Cu6TaVS8 in #216 was studied in r2SCAN, where its atomic volume equals 20.1 Å³ per atom. Within r2SCAN, Sm3Lu3MoTe2 in #62 is found to have an atomic volume of 27.6 Å³ per atom. Gd3NiRh2Sn3 in #189 was studied in r2SCAN, where its atomic volume equals 20.8 Å³ per atom. Within r2SCAN, Na4SiS4 in P-421c is found to have an atomic volume of 22.1 Å³ per atom. Ba2P2TeS5 in #2 was studied in r²SCAN+rVV10, where its atomic volume equals 27.3 Å³ per atom. Within r²SCAN+rVV10, MgMnS2 in #187 is found to have an atomic volume of 17.3 Å³ per atom. Ca3La3Tl2N2 in #65 was studied in PBE, where its atomic volume equals 25.8 Å³ per atom. Within r²SCAN+rVV10, La2PdSe4 in #14 is found to have an atomic volume of 25.1 Å³ per atom. Within r²SCAN+rVV10, Ag2S4O13 in #5 is found to have an atomic volume of 13.5 Å³ per atom. Within r2SCAN, YMnCu in C2/m is found to have an atomic volume of 19.5 Å³ per atom. Mn2CrI7 in #5 was studied in r²SCAN+U, where its atomic volume equals 41.8 Å³ per atom. Cs2FeSiO4 in #7 was studied in r²SCAN+U, where its atomic volume equals 17.4 Å³ per atom. LuTiSi in #129 (spin-unpolarized) was studied in r2SCAN, where its atomic volume equals 19.4 Å³ per atom. Within r²SCAN+U, La2NiTcO6 in #14 is found to have an atomic volume of 12.5 Å³ per atom. Within r2SCAN, Ir2B3 in #166 is found to have an atomic volume of 10.2 Å³ per atom. Within r2SCAN, NaB3CN2 in #6 (spin-unpolarized) is found to have an atomic volume of 11.4 Å³ per atom.